First-principles data

According to r2SCAN+rVV10, Cl5 In1 Pu1 (space group C2/c, no. 15) has a nearest neighbours (Pu–Cl) of 2.54 Å and a nearest neighbours (In–Cl) of 3.09 Å.
At the r2SCAN meta-GGA level, Cl1 Eu1 O2 Sb1 (space group Cmcm, no. 63) shows a volume of 18.4 Å³ per atom.
At the r2SCAN+rVV10 level, indium telluride chloride (InTeCl) (space group P21/c, no. 14) shows an electron mass (at 3° from the normal to the ab plane) of 0.84 m_e, an electron mass (along b) of 1.4 m_e and an electron mass (at 3° from a) of 3.2 m_e.
According to r2SCAN+rVV10, Sb2 Y5 (space group C2/c, no. 15) has a states at Fermi level with spin-orbit coupling of 0.51 per eV per atom.
According to r2SCAN meta-GGA, Fe1 S2 Tl1 (space group C2/m, no. 12) has a density of 5.49 g/cm³. When Fe1 S2 Tl1 (raguinite) is measured, the density is 6.4 g/cm³ (measured specific gravity).
According to r2SCAN meta-GGA, Cu3 Ga1 Zn2 (space group Cmmm, no. 65) has an interband ε2 (0.5 eV) of 31, an interband ε2 (0.75 eV) of 13, an interband ε2 (1 eV) of 5.0, an interband ε2 (1.25 eV) of 6.0, an interband ε2 (1.5 eV) of 8.5 and an interband ε2 (2 eV) of 13.
According to r2SCAN meta-GGA, As2 Ti1 V1 (space group P-3m1, no. 164) has a shear modulus of 65.9 GPa, a Young's modulus of 164 GPa, a Poisson ratio of 0.24, a density of 5.98 g/cm³, a hydrostatic bulk modulus of 103 GPa and a universal anisotropy index of 1.7.
According to r2SCAN meta-GGA, As2 Ca1 Ni2 Y1 (space group P-3m1, no. 164) has an electrons per atom (filled shells, Y 4d) of 2.1, an electrons per atom (filled shells, Ni 3d) of 9.0, a band centre from the Fermi level (filled shells, Ni 3d) of -1.58 eV, an electrons per atom (filled shells, As 4s) of 1.6, a band centre from the Fermi level (filled shells, As 4s) of -11.42 eV and an electrons per atom (filled shells, As 4p) of 4.2.